DFT results

1. MgLaRhSi2 (magnesium lanthanum rhodium silicide) in I-4m2, (100) surface, 10.3 Å thick layer: GGA-PBEsol density of states N(E) averaged over approximately E_F ± 0.2 eV 0.624 states/eV per atom
2. Np-Pt-In compound Np2Pt2In in P4/mbm, (100) surface, 11.4 Å thick layer: r²SCAN+SOC density of states N(E) averaged over approximately E_F ± 0.2 eV 0.834 states/eV per atom, maximum atom-resolved spin moment 3.871 Bohr magnetons, maximum absolute site-resolved orbital moment m_orb 1.521 Bohr magnetons
3. Mn-Fe compound Mn3Fe in P63/mmc, (0001) surface, 11.7 Å thick layer: r²SCAN density of states N(E) averaged over approximately E_F ± 0.2 eV 0.957 states/eV per atom
4. (11-20)-oriented CuGePS surface in R3m, 5.6 Å thick layer: r²SCAN+rVV10+SOC density of states N(E) averaged over approximately E_F ± 0.2 eV 0.343 states/eV per atom
5. Sc-Cu-In compound ScCuIn in P63/mmc, (11-20) surface, 4.5 Å thick layer: HISS density of states N(E) averaged over approximately E_F ± 0.2 eV 0.571 states/eV per atom
6. Pt-Sn compound PtSn4 in P4/nbm, (100) surface, 9.7 Å thick layer: r²SCAN density of states N(E) averaged over approximately E_F ± 0.2 eV 0.370 states/eV per atom
7. Mg-Y compound Mg5Y, (101)-cut slab, ~13 Å thick ({301} of the parent tetragonal lattice), outermost Mg replaced by Cd: GGA-PBEsol density of states N(E) averaged over approximately E_F ± 0.2 eV 0.718 states/eV per atom
8. Ag-Cu-Ni-Sn compound AgCuNiSn in P21/m, (010) surface, 8.6 Å thick layer: LDA density of states N(E) averaged over approximately E_F ± 0.2 eV 0.470 states/eV per atom
9. MnCo2Al in Fm-3m, (110) surface, 8.0 Å film: GGA-PBEsol density of states N(E) averaged over approximately E_F ± 0.2 eV 0.953 states/eV per atom, spin polarisation near the Fermi level 28.55 %, maximum atom-resolved spin moment 3.010 Bohr magnetons
10. Fe-Pd-Zn compound FePd2Zn, (110)-cut slab, ca. 8 Å thick, outermost zinc exchanged for gallium: r²SCAN (remark: doubtful) density of states N(E) averaged over approximately E_F ± 0.2 eV 0.564 states/eV per atom, spin polarisation near the Fermi level -51.13 %
11. BaCoNiP2 (barium cobalt nickel phosphide), (100)-cut slab, ca. 8 Å thick, outermost barium exchanged for strontium: r²SCAN density of states N(E) averaged over approximately E_F ± 0.2 eV 0.562 states/eV per atom
12. (010)-oriented Ti2VSi2Ge surface in Cmmm, 10.7 Å thick layer: HSE06 density of states N(E) averaged over approximately E_F ± 0.2 eV 0.339 states/eV per atom
13. MoFe2Al in Fm-3m, (110) surface, 6.1 Å film: GGA-PBEsol (remark: not the ground state) density of states N(E) averaged over approximately E_F ± 0.2 eV 0.972 states/eV per atom, maximum atom-resolved spin moment 0.000 Bohr magnetons
14. CsLiHgF6 (cesium lithium mercury fluoride) in P312: MS-PBEl density of states N(E) averaged over approximately E_F ± 0.2 eV 1.101 states/eV per atom
15. Ru2Rh3Pt4 in C2/m, (100) surface, 21.8 Å film: HSE06 density of states N(E) averaged over approximately E_F ± 0.2 eV 0.934 states/eV per atom
16. LaNiAgSi2 (lanthanum nickel silver silicide) in P4/nmm, (100) surface, 4.2 Å thick layer: vdW-DF3-opt1 (remark: doubtful) density of states N(E) averaged over approximately E_F ± 0.2 eV 0.515 states/eV per atom
17. WAgCu, (100) film, about 11 Å thick, with Ru for the outermost Ag: BEEF-vdW density of states N(E) averaged over approximately E_F ± 0.2 eV 0.680 states/eV per atom
18. Ca-Mg-Ir compound CaMg2Ir in Cmcm: r²SCAN+SOC density of states N(E) averaged over approximately E_F ± 0.2 eV 0.423 states/eV per atom
19. YZr4N4 in I4/m, (001) surface, 6.8 Å film: WC density of states N(E) averaged over approximately E_F ± 0.2 eV 0.364 states/eV per atom
20. NbTe3 in Cmcm, sheet, 2 layers: r²SCAN+D3(BJ) density of states N(E) averaged over approximately E_F ± 0.2 eV 0.414 states/eV per atom
21. W-Mo compound WMo10 in C2/m, (100) surface, 14.3 Å thick layer: r²SCAN density of states N(E) averaged over approximately E_F ± 0.2 eV 0.687 states/eV per atom
22. Nb-W-Mo compound Nb2W2Mo3 in C2/m, (001) surface, 7.0 Å thick layer: SG4 (remark: doubtful) density of states N(E) averaged over approximately E_F ± 0.2 eV 0.908 states/eV per atom
23. Ta5Au in Cmmm, (100) surface, 6.9 Å film: GGA-PBEsol density of states N(E) averaged over approximately E_F ± 0.2 eV 1.058 states/eV per atom
24. Pd-Au-Bi compound Pd2AuBi4 in R-3m, (10-11) surface, 3.9 Å thick layer: r²SCAN density of states N(E) averaged over approximately E_F ± 0.2 eV 0.159 states/eV per atom